Relaxed structures from a DFT study of an O vacancy near the interface of amorphous Al2O3 on ZnO(11-20)

They can include metastable forms and reference structures, such as a clean host or a free molecule. Learned potentials proposed many of the starting structures, and made any amorphous part.

A periodic cell (Al50O138Zn64), relaxed in r2SCAN:
252
Lattice="11.2082 0 0 0 10.4233 0 0 0 24.4161" pbc="T T T"
Zn 7.59 2.759 0.265
O 3.965 7.22 0.486
O 9.688 1.829 0.555
O 7.599 4.697 0.619
Zn 3.866 5.224 0.611
O 7.6 10.111 0.592
Zn 9.592 10.284 0.597
O 1.902 4.695 0.695
O 3.818 2.147 0.814
Zn 1.905 2.705 0.787
O 9.503 7.344 0.802
Zn 2.018 7.97 0.755
Zn 7.668 8.012 0.84
O 2.024 9.877 0.754
Zn 9.349 5.328 0.949
Zn 3.76 0.141 0.958
O 6.764 2.139 2.145
Zn 6.684 5.24 2.214
Zn 1.075 0.013 2.338
Zn 6.76 0.185 2.319
O 1.071 2.004 2.346
Zn 10.381 2.563 2.258
O 10.449 4.561 2.335
O 4.772 4.687 2.252
O 6.709 7.238 2.331
Zn 4.855 7.848 2.26
O 4.911 9.84 2.323
O 10.417 9.822 2.323
Zn 4.916 2.721 2.397
Zn 1.074 5.274 2.446
O 1.153 7.225 2.39
Zn 10.508 7.867 2.424
Zn 7.64 2.643 3.845
O 3.937 1.976 3.92
O 9.498 1.976 3.899
O 7.615 4.615 3.872
Zn 3.911 5.242 3.943
O 3.938 7.22 3.887
O 7.642 9.804 3.881
Zn 2.057 2.58 3.966
O 2.059 4.562 3.958
Zn 9.491 5.183 3.982
O 9.515 7.164 3.962
Zn 2.074 7.848 4.011
Zn 7.647 7.817 3.962
O 2.06 9.82 3.957
Zn 3.94 10.414 3.979
Zn 9.511 10.422 3.967
O 6.728 1.946 5.471
Zn 10.453 2.548 5.53
O 4.842 4.553 5.537
Zn 6.715 5.177 5.521
Zn 6.734 10.389 5.535
O 1.117 1.932 5.565
Zn 4.86 2.571 5.567
O 10.461 4.527 5.556
Zn 1.119 5.159 5.594
O 1.128 7.14 5.589
O 6.721 7.155 5.566
Zn 4.857 7.78 5.556
Zn 10.463 7.765 5.583
O 10.458 9.745 5.563
O 4.863 9.759 5.583
Zn 1.12 10.377 5.596
Zn 7.667 2.521 7.1
O 7.659 4.5 7.123
O 7.667 9.713 7.146
O 3.933 1.902 7.178
O 9.532 1.88 7.153
Zn 2.062 2.524 7.181
O 2.06 4.502 7.198
Zn 3.924 5.139 7.178
Zn 9.532 5.114 7.189
O 3.936 7.122 7.185
O 9.531 7.095 7.193
Zn 2.062 7.736 7.213
Zn 7.665 7.735 7.186
O 2.058 9.715 7.21
Zn 3.929 10.345 7.214
Zn 9.542 10.324 7.212
O 6.743 1.864 8.741
Zn 6.707 5.117 8.712
Zn 6.726 10.31 8.747
O 1.151 1.867 8.827
Zn 4.877 2.502 8.787
Zn 10.484 2.464 8.752
O 10.479 4.441 8.803
O 4.843 4.484 8.817
Zn 1.136 5.086 8.824
O 6.73 7.092 8.828
Zn 4.867 7.734 8.798
Zn 10.486 7.691 8.785
Zn 1.131 10.307 8.831
O 1.15 7.069 8.857
O 4.847 9.714 8.877
O 10.468 9.669 8.863
Zn 7.711 2.522 10.279
O 7.644 4.491 10.332
O 9.551 1.791 10.406
Zn 2.13 2.497 10.382
Zn 9.54 5.007 10.413
Zn 3.938 5.118 10.423
O 9.538 6.997 10.405
Zn 7.676 7.638 10.427
Zn 2.127 7.683 10.419
O 7.687 9.613 10.368
O 3.993 1.861 10.455
O 2.064 4.483 10.48
O 4.014 7.105 10.486
O 2.022 9.654 10.486
Zn 9.553 10.233 10.495
Zn 3.887 10.301 10.481
Zn 10.609 2.334 11.919
Zn 6.742 10.277 11.868
O 6.792 1.852 11.981
Zn 6.816 5.133 11.992
Zn 10.459 7.577 11.971
O 1.266 1.719 12.065
Zn 4.875 2.477 12.082
O 10.497 4.295 12.057
O 4.919 4.5 12.127
Zn 1.131 5.06 12.137
Zn 4.913 7.669 12.143
Zn 1.076 10.155 12.145
O 1.158 7.105 12.17
O 4.913 9.7 12.233
O 6.857 7.135 12.322
O 10.308 9.531 12.315
O 8.009 4.157 13.154
Al 7.753 2.464 13.359
O 2.442 4.136 13.374
O 9.366 6.541 13.417
O 3.628 6.73 13.377
O 2.526 9.376 13.361
O 9.273 1.485 13.456
O 3.675 1.555 13.463
Al 2.111 2.388 13.546
O 7.633 9.555 13.549
Al 9.686 4.741 13.643
Al 3.98 5 13.591
Al 2.135 7.675 13.567
Al 7.911 7.637 13.743
Al 4.014 10.27 13.695
Al 9.491 9.995 13.976
O 0.578 2.79 14.336
O 0.152 5.438 14.343
O 11.072 0.192 14.684
O 6.664 1.936 14.667
Al 6.873 0.148 14.923
Al 10.388 1.909 14.87
O 4.875 4.21 14.898
Al 10.679 6.99 14.927
O 9.466 8.389 14.898
O 1.001 7.986 14.964
O 9.506 3.617 15.091
O 5.169 10.058 15.146
Al 1.246 4.288 15.253
O 7.273 7.163 15.302
O 8.423 0.173 15.703
O 2.656 5.417 15.697
Al 0.926 9.658 15.737
O 2.484 2.834 15.841
Al 6.07 3.113 15.904
O 4.604 7.542 15.914
O 2.606 10.225 16.009
Al 3.706 4.097 16.295
O 6.823 4.707 16.428
Al 6.051 6.418 16.458
Al 8.59 7.616 16.515
O 10.252 1.81 16.649
O 10.075 6.582 16.579
Al 4.193 9.255 16.619
Al 10.06 3.552 16.771
O 0.379 4.393 16.848
Al 3.282 6.679 16.84
Al 3.204 1.514 16.901
O 4.641 2.743 16.994
Al 9.491 0.206 17.147
O 11.135 9.737 17.24
O 7.126 2.356 17.353
O 4.572 5.485 17.444
O 1.656 6.846 17.661
O 8.772 8.949 17.677
O 4.229 0.221 17.79
O 7.106 7.106 17.756
Al 7.461 4.042 17.894
Al 0.112 5.966 17.916
O 3.739 8.116 18.035
O 9.178 4.292 18.116
O 2.234 1.567 18.45
Al 7.118 1.147 18.634
O 8.822 0.823 18.711
O 2.847 4.174 18.757
Al 7.544 8.437 18.838
Al 11.149 9.073 18.892
Al 4.579 4.502 18.989
Al 2.378 7.715 19.026
O 6.507 9.878 19.04
Al 3.015 0.105 19.128
Al 1.407 3.065 19.092
O 10.652 7.357 19.096
O 6.343 4.174 19.234
O 0.426 4.813 19.343
O 1.703 9.304 19.284
O 10.961 2.442 19.424
Al 10.035 4.008 19.75
Al 9.799 1.325 20.16
O 6.322 1.696 20.202
O 10.463 9.995 20.225
O 8.699 2.853 20.302
O 2.294 6.733 20.402
O 8.06 7.835 20.413
Al 5.768 0.04 20.572
Al 2.374 4.898 20.613
O 3.991 10.329 20.641
Al 7.066 3.281 20.672
O 4.247 4.818 20.711
Al 9.734 7.066 20.651
O 1.883 3.128 20.837
O 9.498 5.31 20.866
O 11.076 7.737 21.71
O 6.926 4.585 21.839
O 6.686 9.72 21.861
O 1.435 0.251 22.024
O 10.187 1.222 21.986
Al 10.954 9.973 21.978
Al 5.288 5.194 22.086
O 5.456 6.953 22.096
Al 1.641 7.184 22.079
Al 7.118 7.868 22.1
Al 1.72 2.057 22.18
O 1.836 5.367 22.279
Al 3.172 10.179 22.346
Al 8.722 5.044 22.521
O 2.963 8.349 22.5
O 3.373 1.643 22.675
O 8.587 6.931 22.66
O 8.813 3.359 23.019
Al 10.158 2.352 23.352
O 0.715 2.87 23.44
O 4.636 4.242 23.449
Al 4.605 7.996 23.404
Al 10.283 7.451 23.54
O 10.237 9.296 23.457
O 6.175 1.638 23.604
O 10.326 5.391 23.561
O 4.556 9.871 23.567
Al 6.398 10.223 23.635
Al 4.606 2.464 23.655
Al 0.88 5.149 23.717
O 6.433 8.285 23.801
O 0.915 7.054 23.859

A periodic cell (Al50O138Zn64, charge +2), relaxed in r2SCAN:
252
Lattice="11.2082 0 0 0 10.4233 0 0 0 24.4161" pbc="T T T"
O 7.437 0.316 0.347
O 7.622 5.285 0.348
Zn 7.803 2.35 0.473
O 3.969 7.202 0.526
Zn 3.812 5.202 0.615
Zn 7.553 7.322 0.586
Zn 9.494 10.2 0.631
O 9.837 1.726 0.651
O 4.011 2.06 0.802
Zn 2.038 2.596 0.771
O 1.888 4.577 0.774
Zn 1.998 7.917 0.799
O 2.031 9.829 0.771
O 9.516 7.371 0.864
Zn 3.772 0.083 0.978
Zn 9.434 5.313 1.037
Zn 6.693 5.189 2.144
Zn 6.749 0.169 2.242
O 6.837 2.216 2.176
O 4.792 4.681 2.244
Zn 10.505 2.521 2.321
O 6.686 7.196 2.341
Zn 4.864 7.834 2.28
O 10.391 9.812 2.344
Zn 1.062 10.398 2.336
O 1.184 1.963 2.355
Zn 4.948 2.731 2.403
O 10.459 4.518 2.411
O 4.935 9.829 2.351
Zn 1.099 5.244 2.48
O 1.149 7.195 2.453
Zn 10.51 7.86 2.466
O 7.636 4.623 3.811
O 7.639 9.841 3.817
O 3.994 1.977 3.929
O 9.557 1.977 3.942
Zn 7.715 2.656 3.903
Zn 3.937 5.25 3.938
O 3.941 7.223 3.91
Zn 7.652 7.839 3.9
Zn 9.517 0 3.992
Zn 2.112 2.578 3.993
O 2.09 4.557 4.001
Zn 9.504 5.202 4.036
O 9.514 7.174 4.007
Zn 2.081 7.849 4.048
O 2.067 9.82 3.968
Zn 3.944 10.415 3.988
O 6.769 1.959 5.483
O 4.878 4.57 5.527
Zn 6.742 5.214 5.48
O 6.747 7.187 5.539
Zn 6.75 10.398 5.509
O 1.159 1.946 5.587
Zn 4.902 2.59 5.576
Zn 10.499 2.566 5.578
O 10.479 4.544 5.593
Zn 1.138 5.178 5.62
O 1.134 7.156 5.626
Zn 4.879 7.798 5.559
Zn 10.472 7.784 5.616
O 4.882 9.776 5.584
O 10.469 9.765 5.583
Zn 1.134 10.392 5.606
Zn 7.699 2.546 7.123
O 7.675 4.527 7.081
O 7.68 9.74 7.119
O 3.966 1.925 7.17
O 9.563 1.909 7.184
Zn 2.096 2.548 7.216
O 2.081 4.526 7.215
Zn 9.544 5.141 7.228
Zn 3.942 5.162 7.161
O 3.948 7.143 7.174
O 9.538 7.12 7.213
Zn 2.076 7.761 7.246
Zn 7.675 7.761 7.173
O 2.078 9.74 7.21
Zn 3.948 10.368 7.218
Zn 9.552 10.353 7.237
O 6.777 1.887 8.743
Zn 6.736 5.129 8.699
O 1.18 1.903 8.843
Zn 4.911 2.526 8.789
Zn 10.509 2.491 8.806
O 4.868 4.508 8.778
O 10.484 4.47 8.822
Zn 1.139 5.107 8.842
O 6.737 7.106 8.799
Zn 10.493 7.726 8.814
Zn 4.874 7.753 8.799
O 4.875 9.729 8.849
Zn 1.149 10.345 8.838
Zn 6.753 10.331 8.751
O 1.152 7.092 8.864
O 10.49 9.703 8.852
Zn 7.752 2.499 10.321
O 7.68 4.472 10.279
O 7.716 9.634 10.324
O 9.601 1.8 10.427
O 4.009 1.881 10.409
Zn 3.928 5.128 10.377
O 9.56 7.034 10.403
O 3.962 7.115 10.435
Zn 7.695 7.661 10.406
O 2.06 9.686 10.444
Zn 2.14 2.504 10.454
O 2.065 4.497 10.469
Zn 9.557 5.041 10.467
Zn 2.082 7.72 10.462
Zn 9.591 10.232 10.535
Zn 3.926 10.324 10.478
Zn 6.832 10.231 11.948
O 6.803 1.813 11.982
Zn 10.637 2.354 12.002
O 4.912 4.485 12.017
Zn 6.823 5.065 11.955
O 1.31 1.75 12.109
Zn 4.896 2.455 12.068
O 10.514 4.331 12.072
Zn 10.436 7.548 12.074
Zn 4.85 7.731 12.078
Zn 1.142 5.06 12.163
O 1.193 7.108 12.222
O 6.709 7.061 12.168
O 10.455 9.536 12.234
O 4.949 9.739 12.154
Zn 1.145 10.194 12.158
O 8.005 4.093 13.102
O 9.155 6.481 13.202
O 2.615 9.362 13.238
O 7.914 9.323 13.288
O 9.319 1.492 13.391
O 3.716 1.598 13.404
Al 7.777 2.407 13.368
O 2.446 4.176 13.372
O 3.732 6.748 13.427
Al 4.017 4.987 13.497
Al 7.783 7.562 13.539
Al 2.238 7.699 13.584
Al 2.144 2.404 13.68
Al 9.636 4.786 13.652
Al 4.039 10.316 13.664
Al 9.547 9.924 13.915
O 0.533 2.842 14.311
O 0.137 5.519 14.366
O 11.098 0.2 14.635
O 6.764 1.956 14.742
O 4.892 4.172 14.766
O 9.78 8.288 14.837
Al 10.377 1.898 14.858
O 5.251 10.003 14.964
O 9.494 3.641 15.097
Al 11.031 7.054 15.143
O 1.27 8.063 15.073
O 7.269 7.351 15.248
Al 1.228 4.309 15.283
Al 6.866 0.313 15.413
O 8.596 0.067 15.515
O 2.508 0.22 15.715
Al 0.991 9.788 15.733
O 2.443 2.913 15.752
O 2.643 5.449 15.801
Al 6.149 3.205 15.878
O 6.92 4.829 16.139
Al 3.773 4.042 16.173
Al 8.763 7.67 16.214
Al 6.149 6.44 16.417
O 4.735 7.701 16.453
O 10.201 1.779 16.645
O 4.643 2.52 16.741
O 10.211 6.631 16.656
Al 4.907 9.479 16.681
Al 3.107 1.497 16.814
Al 9.966 3.52 16.809
O 0.346 4.338 16.873
O 6.396 0.048 17.14
Al 9.487 0.139 17.119
Al 3.353 6.552 17.064
O 4.698 5.269 17.212
O 7.218 2.751 17.346
O 11.168 9.707 17.284
O 8.704 8.856 17.515
Al 7.442 4.562 17.82
O 7.455 6.6 17.772
O 1.628 6.949 17.782
O 3.898 10.282 17.838
Al 0.142 5.866 17.927
O 9.184 4.399 18.155
Al 7.022 1.3 18.292
O 2.231 1.641 18.446
O 8.672 0.75 18.643
O 3.99 6.894 18.838
Al 8.413 7.709 18.78
O 2.816 4.346 18.902
Al 0.005 9.015 18.942
Al 1.37 3.155 19.096
Al 4.503 5.084 19.073
Al 2.901 0.162 19.229
O 6.294 4.471 19.21
O 10.249 7.398 19.209
Al 2.445 7.515 19.276
O 10.902 2.442 19.414
O 0.317 4.82 19.373
O 1.782 9.165 19.377
Al 9.955 3.999 19.798
O 6.237 1.715 19.904
Al 9.691 1.318 20.076
O 10.438 10.005 20.192
O 8.617 2.822 20.321
Al 6.976 3.379 20.47
O 8.005 7.709 20.459
O 1.941 6.61 20.592
O 3.871 0.127 20.782
Al 2.395 4.835 20.781
O 1.8 3.1 20.872
O 4.223 4.849 20.861
Al 9.636 6.929 20.984
Al 5.574 0.63 21.119
O 9.452 5.172 21.081
O 6.577 9.701 21.72
O 11.018 7.723 21.835
O 6.894 4.496 21.865
O 1.299 0.192 22.035
O 10.133 1.247 21.983
Al 7.066 7.906 22.041
Al 10.832 9.955 21.971
Al 1.488 2.016 22.175
Al 5.301 5.163 22.18
O 5.475 6.925 22.242
Al 1.563 7.092 22.255
Al 3.009 10.155 22.437
O 1.917 5.273 22.493
O 2.896 8.305 22.557
O 5.758 1.495 22.721
O 8.58 6.955 22.689
Al 8.525 4.944 22.792
O 3.044 1.63 22.907
Al 10.086 2.306 23.404
O 8.619 3.225 23.351
Al 4.555 7.986 23.428
Al 4.474 2.445 23.529
O 0.583 2.937 23.451
O 4.638 4.202 23.526
O 10.123 9.308 23.477
Al 6.326 10.208 23.488
O 10.265 5.283 23.646
Al 10.268 7.47 23.628
O 4.495 9.835 23.582
Al 0.807 4.929 23.776
O 6.509 8.408 23.82
O 0.843 6.98 23.976

A periodic cell (Al50O138Zn64, charge -1, net moment 1 μB), relaxed in r2SCAN:
252
Lattice="11.2082 0 0 0 10.4233 0 0 0 24.4161" pbc="T T T"
Zn 7.564 2.738 0.271
O 9.658 1.788 0.548
O 3.943 7.201 0.49
O 7.558 4.663 0.647
Zn 3.84 5.204 0.615
O 7.569 10.084 0.622
Zn 9.565 10.243 0.585
O 1.869 4.671 0.689
O 3.788 2.129 0.832
Zn 1.867 2.677 0.777
O 9.474 7.32 0.788
Zn 1.993 7.951 0.75
Zn 7.636 7.978 0.839
O 1.995 9.858 0.763
Zn 9.315 5.298 0.915
Zn 3.733 0.118 0.964
O 6.735 2.123 2.166
Zn 10.348 2.545 2.246
Zn 6.653 5.225 2.237
Zn 6.733 0.169 2.344
O 10.415 4.546 2.321
O 4.738 4.676 2.267
O 6.684 7.225 2.346
Zn 4.828 7.835 2.272
O 4.878 9.829 2.342
O 10.388 9.802 2.323
Zn 1.046 10.422 2.347
O 1.042 1.993 2.352
Zn 4.888 2.709 2.413
Zn 1.044 5.255 2.443
O 1.13 7.209 2.391
Zn 10.479 7.844 2.412
O 3.912 1.973 3.945
O 9.479 1.971 3.904
Zn 7.618 2.636 3.86
O 7.592 4.611 3.893
O 3.917 7.22 3.909
O 7.617 9.8 3.911
Zn 2.03 2.576 3.973
O 2.031 4.559 3.964
Zn 3.884 5.239 3.961
Zn 9.471 5.176 3.976
O 9.495 7.16 3.965
Zn 2.048 7.844 4.014
Zn 7.624 7.812 3.976
O 2.033 9.817 3.97
Zn 3.916 10.409 4.007
Zn 9.489 10.414 3.971
O 6.709 1.952 5.491
Zn 10.434 2.553 5.535
Zn 6.694 5.185 5.541
O 1.101 1.94 5.585
Zn 4.838 2.575 5.591
O 10.44 4.534 5.559
O 4.82 4.561 5.558
Zn 1.101 5.165 5.606
O 1.112 7.148 5.604
O 6.703 7.165 5.588
Zn 4.835 7.79 5.582
Zn 10.444 7.771 5.586
O 4.836 9.77 5.622
O 10.435 9.754 5.577
Zn 1.102 10.383 5.613
Zn 6.712 10.394 5.567
Zn 7.653 2.538 7.116
O 7.645 4.519 7.142
O 3.921 1.918 7.21
O 9.521 1.899 7.168
Zn 2.05 2.539 7.203
O 2.046 4.52 7.21
Zn 9.521 5.131 7.198
Zn 3.912 5.158 7.206
O 3.927 7.143 7.223
O 9.518 7.114 7.202
Zn 2.049 7.753 7.227
Zn 7.649 7.752 7.208
O 2.041 9.733 7.228
O 7.643 9.732 7.186
Zn 9.522 10.341 7.229
Zn 3.916 10.359 7.274
Zn 6.695 5.146 8.732
O 6.733 1.887 8.753
Zn 4.864 2.522 8.825
Zn 10.48 2.489 8.767
O 4.832 4.509 8.844
O 10.473 4.469 8.812
Zn 1.134 5.109 8.846
Zn 10.48 7.72 8.791
Zn 4.854 7.77 8.842
Zn 6.701 10.332 8.794
O 1.148 1.898 8.859
O 1.144 7.095 8.878
O 6.719 7.123 8.856
O 10.451 9.699 8.881
Zn 1.121 10.337 8.854
O 4.819 9.749 8.955
Zn 7.713 2.551 10.285
O 7.641 4.522 10.342
O 9.559 1.825 10.422
Zn 2.134 2.516 10.429
Zn 9.536 5.04 10.426
O 9.53 7.031 10.405
Zn 2.135 7.726 10.432
O 7.653 9.652 10.425
O 3.993 1.883 10.487
O 2.071 4.508 10.49
Zn 3.943 5.16 10.46
O 4.023 7.15 10.541
Zn 7.665 7.674 10.461
O 2.013 9.693 10.494
Zn 9.527 10.264 10.518
Zn 3.892 10.319 10.628
Zn 10.633 2.36 11.942
Zn 6.681 10.295 11.937
O 6.786 1.883 11.957
Zn 6.806 5.164 12.01
Zn 10.479 7.605 11.964
O 1.293 1.76 12.12
Zn 4.864 2.488 12.132
O 10.505 4.326 12.055
O 4.916 4.535 12.144
Zn 1.143 5.076 12.154
O 1.176 7.12 12.167
Zn 4.912 7.777 12.214
Zn 1.074 10.201 12.167
O 6.858 7.162 12.344
O 10.302 9.555 12.303
O 4.877 9.771 12.402
O 8.015 4.182 13.152
Al 7.749 2.484 13.329
O 2.519 9.388 13.298
O 9.27 1.534 13.434
O 2.451 4.186 13.4
O 9.395 6.572 13.376
O 3.666 6.784 13.428
O 3.713 1.624 13.505
Al 9.697 4.785 13.637
Al 3.992 5.045 13.622
Al 2.156 7.705 13.556
O 7.657 9.55 13.577
Al 2.137 2.421 13.653
Al 7.953 7.647 13.747
Al 9.492 10.017 13.983
Al 3.867 10.347 14.007
O 0.563 2.859 14.34
O 0.202 5.499 14.328
O 11.056 0.257 14.617
O 6.688 1.914 14.632
Al 10.378 1.96 14.85
O 4.924 4.227 14.884
Al 10.769 7.045 14.937
O 9.543 8.402 14.904
Al 6.903 0.138 14.976
O 1.067 8.061 14.969
O 9.521 3.683 15.089
Al 1.304 4.361 15.242
O 7.415 7.115 15.316
O 5.228 10.056 15.282
O 2.546 0.233 15.569
Al 0.987 9.792 15.625
O 8.501 0.166 15.684
O 2.755 5.499 15.696
O 2.487 2.953 15.789
Al 6.077 3.086 15.857
O 4.86 7.532 16.071
Al 3.759 4.122 16.288
O 6.873 4.661 16.413
Al 6.219 6.362 16.471
Al 8.719 7.6 16.545
O 10.259 1.856 16.638
O 10.202 6.588 16.579
Al 3.144 1.508 16.788
Al 10.102 3.606 16.751
O 0.435 4.425 16.847
O 4.63 2.666 16.906
Al 3.442 6.713 16.897
Al 4.893 9.172 17.022
Al 9.562 0.223 17.125
O 7.136 2.328 17.25
O 0.043 9.816 17.171
O 4.631 5.407 17.463
O 3.986 0.13 17.719
O 1.789 6.863 17.683
O 7.292 7.049 17.757
O 9.025 8.892 17.757
O 6.488 9.763 17.81
Al 7.473 3.961 17.877
Al 0.232 5.975 17.923
O 9.179 4.263 18.107
O 3.962 8.015 18.221
Al 7.031 0.997 18.371
O 2.165 1.602 18.369
O 8.741 0.758 18.675
O 2.843 4.162 18.781
Al 7.556 8.502 18.758
Al 11.107 9.036 18.788
Al 4.569 4.474 19.009
Al 2.902 0.149 19.112
Al 1.375 3.062 19.077
O 10.736 7.302 19.087
Al 2.476 7.727 19.07
O 6.314 4.05 19.199
O 1.687 9.274 19.244
O 0.435 4.774 19.344
O 10.928 2.411 19.419
Al 10.015 3.977 19.732
O 6.318 1.489 20.01
Al 9.746 1.28 20.12
O 10.468 9.972 20.164
O 8.676 2.81 20.294
O 2.282 6.709 20.416
O 8.093 7.888 20.377
Al 7.015 3.134 20.604
Al 2.361 4.868 20.609
Al 9.742 7.055 20.586
Al 5.723 10.316 20.576
O 3.921 10.353 20.631
O 4.239 4.78 20.728
O 1.865 3.086 20.829
O 9.48 5.298 20.828
O 11.047 7.717 21.7
O 6.895 4.458 21.784
O 6.707 9.733 21.909
Al 10.916 9.928 21.934
O 1.399 0.219 22.019
O 10.134 1.172 21.961
Al 5.297 5.143 22.087
O 5.463 6.906 22.103
Al 1.619 7.157 22.071
Al 7.11 7.866 22.07
Al 1.687 2.024 22.175
O 1.806 5.333 22.276
Al 3.139 10.157 22.344
Al 8.694 5.004 22.461
O 2.949 8.322 22.497
O 8.53 6.88 22.643
O 3.334 1.62 22.701
O 8.808 3.347 23.035
Al 10.125 2.298 23.335
O 0.678 2.819 23.437
Al 4.593 7.964 23.402
O 10.192 9.265 23.43
O 4.624 4.219 23.463
O 10.301 5.384 23.535
Al 10.244 7.418 23.514
O 6.146 1.621 23.622
O 4.53 9.848 23.567
Al 4.574 2.442 23.672
Al 0.85 5.14 23.714
Al 6.375 10.203 23.662
O 0.891 7.039 23.85
O 6.407 8.264 23.801
